compound; case; functional; remark; infrared intensity (per cell, summed over both in-plane directions) [km/mol]
low-cristobalite SiO2(101) (single-silanol coverage: 4.9 nm⁻²); "band of the antisymmetric N-C stretch of CH2 bonded to C and N (mixed with the rock of CH3 bonded to C; 3 modes per cell) at the reacting site after the step O-H* + Hf(NEt2)4 → O-Hf(NEt2)3* + HNEt2, lateral cell size 1.6 nm²"; DFT-PBEsol; "not checked against measurements; the product may have lower forms; rough, from few k-points"; 100